First-principles data

PBEsol on HSE06 geometries gives the magnesium–hydrogen complex (Mg_Si–Hᵢ) in 4H-SiC (4H polytype, charge +1, spin 1, on the quasi-cubic site of Si, about Cs symmetry, nucleus: Si with 4 C at 1.86 to 1.88 Å, 1.86 Å from the atom with the most spin, mean of 2 alike) (remark: the isotropic part lacks core polarization) an isotropic ²⁹Si hyperfine coupling a of 7.03 MHz and an axial ²⁹Si hyperfine coupling b (A∥ = a + 2b) of -0.47 MHz.
DD-PBE0 on HSE06 geometries predicts that the phosphorus–hydrogen complex (P_Si–Hᵢ) in beta-Si₃N₄ (charge -1, spin 1/2, about C1 symmetry, nucleus: Si with 4 N at 1.74 to 1.75 Å, 3.0 Å from the atom with the most spin) (remark: this charge is never the stable one; the isotropic part lacks core polarization) has an isotropic ²⁹Si hyperfine coupling a of -33.2 MHz and an axial ²⁹Si hyperfine coupling b (A∥ = a + 2b) of -1.69 MHz.
DD-PBE0 on HSE06 geometries predicts that a substitutional palladium atom (PdSi) in c-Si (charge +1, spin 1/2, about C3v symmetry, nucleus: Si with 4 Si at 2.35 to 2.36 Å, 3.76 Å from the atom with the most spin, mean of 3 alike) (remark: the isotropic part lacks core polarization) has an isotropic ²⁹Si hyperfine coupling a of -18.7 MHz and an axial ²⁹Si hyperfine coupling b (A∥ = a + 2b) of -4.35 MHz.
HSE predicts that a germanium–silicon divacancy (VGe–VSi) in zinc blende Si₀.₅Ge₀.₅ (an ordered alloy, charge +1, spin 1/2, about Cs symmetry, nucleus: Si with 3 Ge at 2.42 to 2.54 Å, 3.65 Å from the atom with the most spin, mean of 2 alike) (remark: the isotropic part lacks core polarization) has an isotropic ²⁹Si hyperfine coupling a of -31.8 MHz and an axial ²⁹Si hyperfine coupling b (A∥ = a + 2b) of -1.72 MHz.
PBEsol on HSE06 geometries gives an iron-on-silicon substitution (FeSi) in sinoite (Si₂N₂O) (charge -1, spin 5/2, about C1 symmetry, nucleus: Si with 1 O at 1.58 Å and 3 N at 1.73 to 1.74 Å, 3.18 Å from the atom with the most spin) (remark: the isotropic part lacks core polarization) an isotropic ²⁹Si hyperfine coupling a of -6.84 MHz and an axial ²⁹Si hyperfine coupling b (A∥ = a + 2b) of -0.79 MHz.
PBEsol on HSE06 geometries predicts that the arsenic–boron complex (AsSi–BSi) in α-quartz SiO₂ (charge -1, spin 1/2, about C1 symmetry, nucleus: Si with 4 O at 1.60 to 1.63 Å, 3.19 Å from the atom with the most spin) (remark: this charge is never the stable one; the isotropic part lacks core polarization) has an isotropic ²⁹Si hyperfine coupling a of -8.72 MHz and an axial ²⁹Si hyperfine coupling b (A∥ = a + 2b) of -2.32 MHz.